First-principles data

Ga dangling bond (backed by three As) with Si in place of the Ga near the interface of Al2O3 on In0.5Ga0.5As(110), 0.8 Å into In0.5Ga0.5As from interface 2, bottom In0.5Ga0.5As (110) face / Al2O3 by HISS (remark: one site in one model; the same calculation in HSE06 missed its lab check) -> defect transition level (+2/+1) above EV of In0.5Ga0.5As 0.19 eV, defect transition level (+1/0) above EV of In0.5Ga0.5As 0.76 eV